Computed values

With PET-MAD-S 1.6 (machine-learned potential), we obtain for AgTi₅ intermetallic (P6̄m2) an isotropic shear modulus μ (Hill approximation) of 19.52 GPa, an isotropic Young's modulus in the Voigt–Reuss–Hill (VRH) scheme of 54.88 GPa, an elastic modulus C11 of 127.7 GPa, an elastic modulus C12 of 105.8 GPa, an elastic modulus C13 of 56.87 GPa and an elastic modulus C33 of 181.0 GPa.
Calculations on nickel oxide (NiO₂) (P6₃mc) ((0001) in-plane biaxial strain of +0.75%) with rVV10 (remark: doubtful: it relaxed to a cell whose proportions differ from the given one's by over 8%; without LO-TO splitting) yield a highest phonon wavenumber at q = 0 (without LO–TO splitting) of 621 1/cm.
Calculations on Zn₄SSe₂Te (P3m1) with PET-OMat-S (machine-learned potential) yield an isotropic shear modulus μ (Hill approximation) of 24.84 GPa, an isotropic Young's modulus in the Voigt–Reuss–Hill (VRH) scheme of 64.51 GPa, an elastic modulus C11 of 88.64 GPa, an elastic modulus C12 of 39.37 GPa, an elastic modulus C13 of 29.23 GPa and an elastic modulus C33 of 107.8 GPa.
Calculations on HgCN2 (P21/c) with HSE06 yield a calculated VBM–CBM gap of 3.2 eV.
Calculations on V₂AlZn₅ intermetallic (C222) with LDA yield a density of states within about 0.2 eV of the Fermi energy of 0.998 states/eV per atom, a spin polarization around the Fermi energy of 6.82 % and a maximum site-projected spin moment of 1.393 Bohr magnetons.
Calculations on potassium fluoride (KF₂) (R3̄m) with PBEsol (remark: without LO-TO splitting) yield a highest phonon wavenumber at q = 0 (without LO–TO splitting) of 544 1/cm.
With PBEsol, we obtain for RuGe2 (I4/mcm) a ΔEf of -0.2 eV per atom.
Calculations on lanthanum gallium selenide (LaGaSe₂) (Pm) with r2SCAN yield a ΔEf of -1.6 eV per atom.
With r2SCAN, we obtain for TiCuAl intermetallic (Immm) a ΔEf of -0.3 eV per atom.
With PET-OMat-S (machine-learned potential), we obtain for Ga₂Al₂Sb₃As (Pmm2) (remark: without LO-TO splitting) a highest phonon wavenumber at q = 0 (without LO–TO splitting) of 336 1/cm.
Calculations on TcAgF6 (R-3) with MACE-MPA-0 (machine-learned potential) yield an elastic modulus C44 of 7.45 GPa, a Hill-averaged Poisson ratio of 0.294, a longitudinal sound velocity vl (polycrystalline) of 1.985 km/s, an isotropic aggregate VS of 1.073 km/s and a Debye temperature (elastic) of 138.0 K.
Calculations on Ca2C (Fm-3m) with PET-OMat-S (machine-learned potential) yield a volume of 20 Å³/atom.
With PBEsol, we obtain for SrCuZn2Sn (Imm2) a volume of 20 Å³/atom.
With PBEsol, we obtain for PoAlGaTe₄ (I4̄) a static k value of 21.
With r2SCAN, we obtain for silver manganese indium telluride (AgMnInTe₃) (P1) ((100) in-plane biaxial strain of +3%) a volume of 34 Å³/atom.
Calculations on LiZn₂GaCd intermetallic (I4̄m2) with PBEsol yield a ΔEf of 0.0 eV per atom.